Crystal, Symmetry, System, Theory, Remark, Result
monoclinic InGa₄Al, C2/m, "(100) slab, 10.2 Å film", PBEsol, -, surface energy per unit area 0.63 J/m2
cubic Nb₂MoCo, Fm3̄m, "(110) slab, 8.8 Å film", r²SCAN, -, DOS within ~0.2 eV of EF 0.829 states/eV per atom; spin polarisation of the electronic states near the Fermi level 7.20 %; maximum spin magnetic moment on a single atom 1.642 Bohr magnetons
tetragonal MnFeNi₆, P4/mmm, "cobalt dopant on a nickel site (site 5 of 5), 8.33% Co", WC, -, DOS within ~0.4 eV of EF 0.921 states/eV per atom; spin polarisation of the electronic states near the Fermi level -13.71 %; total magnetization of the cell 19.88 Bohr magnetons; maximum spin magnetic moment on a single atom 3.047 Bohr magnetons
Cs2PbF2Cl2, I4/mmm, -, r²SCAN, -, enthalpy of formation -2.38 eV/atom
monoclinic ScAg₃As₂O₇N, Cm, far pair, HSE06, doubtful: the reference from which the result counts may be unsound, pair interaction energy E_int (negative values indicate attraction) -0.429 eV
tetragonal CaCu₂P₂, P4/nmm, "(100) slab, 4.0 Å film", MACE-MPA-0 (machine-learned potential), -, surface energy per unit area 0.76 J/m2
cubic Ca₂ZnSi, Fm3̄m, -, PBEsol, -, DOS within ~0.4 eV of EF 0.290 states/eV per atom
K2NaCdF6, I4/m, "neutral H interstitial, 30-atom cell", HSE06, "doubtful: the average over energy may be far from the value at the Fermi level itself, and can even change the other way", DOS within ~0.4 eV of EF 0.395 states/eV per atom